First-principles data

A neutral vacancy on the lanthanum sublattice (next to 4 Ge and 3 In) in La₂InGe (#38) (vs. pure elements, 28 atoms/cell) was studied in GGA-PBEsol, where its formation energy equals 3.02 eV. AuAl (#62) was studied in vdW-DF3-opt1, where its density of states within about 0.4 eV of the Fermi level equals 0.239 states/eV per atom. Within GGA-PBEsol, the (001) surface of MgV2O6 (C2/c) (8.1 Å film) is found to have an electron affinity of 5.43 eV. Within HSE06 hybrid DFT, ZrSSe (Pnma) is found to have a lattice constant a of 9.768 Å, a lattice constant b of 3.916 Å, a lattice constant c of 6.772 Å, a density of 5.186 g/cm³, a mean distance to the nearest neighbour of 2.637 Å and a shortest distance between two atoms of 2.635 Å. Lead incorporated on the indium sublattice in fluorite-type PtIn₂ (1/16 substitution) was studied in r2SCAN+SOC, where its density of states within about 0.4 eV of the Fermi level equals 0.417 states/eV per atom. A neutral Mg-on-Si antisite (site 1 of 2) in MgSiO3 (Imm2) (30-atom cell) was studied in mTASK, where its net spin moment of the cell equals 1.998 μB and its largest spin moment on one atom equals 0.364 μB. RhSi₃As₂ (#1) was studied in evGW0@r2SCAN (remark: doubtful), where its calculated widest gap near the Fermi level equals 1.033 eV and its calculated gap between filled and empty levels equals 1.033 eV. A (0001) film of MgAg₃In₃ (thickness: approx. 11 Å, indexing: ordered cell, substitution: Tl for outermost In) was studied in GGA-PBEsol, where its mean distance to the nearest neighbour equals 2.872 Å, its height between the outermost atoms equals 9.573 Å and its distance from a replaced site to the nearest atom of the rest of the film equals 3.055 Å. ullmannite-type IrSbSe was studied in SevenNet-l3i5 (machine-learned potential), where its formation energy equals -0.45 eV per atom. Within HSE06 hybrid DFT, the (110) surface of Au2AgZn (P4/mmm) (4.2 Å film) (remark: doubtful: it includes the strain energy of another functional's geometry) is found to have a surface energy of 0.83 J/m². Within GGA-PBEsol, a (010)-oriented sodium nickelate surface (#14) (thickness t = 4.5 Å) is found to have a density of states within about 0.2 eV of the Fermi level of 0.443 states/eV per atom, a spin polarisation near the Fermi level of -32.16 % and a largest spin moment on one atom of 0.791 μB. A neutral Ga vacancy (8-fold site) in Ru3PtGa4 (R-3m) (32-atom cell) was studied in r2SCAN meta-GGA, where its mean outward shift of the defect site's first shell of neighbours equals 0.011 Å and its largest shift of a host atom equals 0.074 Å. a (112̄0)-oriented ordered AlP₀.₇₅As₀.₂₅ surface (#156) (thickness t = 3.9 Å) was studied in HSE06 hybrid DFT, where its ionization energy equals 6.40 eV. Within HSE06 hybrid DFT, the (11-20) surface of CsPtF6 (R-3m) (12.0 Å film) is found to have a work function of 8.97 eV. Within GGA-PBEsol, sulfur incorporated on the tellurium sublattice in Sc₂SbTe (#123) (1/8 substitution) is found to have a substitution energy of -1.43 eV. a (101)-oriented Ba₃Ni₂O₆ surface (#139) (thickness t = 11.4 Å) was studied in r2SCAN meta-GGA, where its magnetic moment equals 0.30 μB per atom. Within GGA-PBEsol, a neutral vacancy on the niobium sublattice (17-fold site) in Nb₅BGe₃ (#193) (36-site supercell) is found to have a density of states within about 0.4 eV of the Fermi level of 0.463 states/eV per atom. Hf₂TiN (#71) was studied in HSE12s, where its calculated band gap equals 0.00 eV. Within optB88-vdW, hafnium incorporated on the strontium sublattice in Sr₄YSe₅ (#87) (1/16 substitution) is found to have a density of states within about 0.4 eV of the Fermi level of 0.262 states/eV per atom. TiNb₄ (#12) was studied in r2SCAN+rVV10, where its density of states within about 0.2 eV of the Fermi level equals 1.367 states/eV per atom. Within PET-OMat-S (machine-learned potential), Fe₅As (#65) is found to have a lowest optical phonon at the zone centre (negative if imaginary) of 90.20 cm⁻¹. Within GGA-PBEsol, iridium incorporated on the germanium sublattice in half-Heusler TiPtGe (1/8 substitution) (remark: doubtful: the moment doesn't fit the electron count, so bands are partly filled on this k-mesh) is found to have a net spin moment of the cell of 0.557 μB and a largest spin moment on one atom of 0.217 μB. Within r2SCAN meta-GGA, P substituting for S in NiRh2S4 (I41/amd) (1 in 16) is found to have a substitution energy of 0.37 eV. Within HSE06 hybrid DFT, a (110)-oriented Cs₂KCrBr₆ surface (#225) (thickness t = 11.8 Å) is found to have an ionization energy of 6.64 eV.